O on N's site in a stack of monoclinic HfO2(001) between TiN(111) electrodes (3.5 Å inside the electrode from interface 1, at a site bonded to 6 Ti, 6.3×10¹³ per cm²) was studied in r²SCAN (remark: one site in one model), where its length of the O atom's shortest bond, to Ti equals 2.18 Å and its Bader charge of the O atom equals -1.45 e.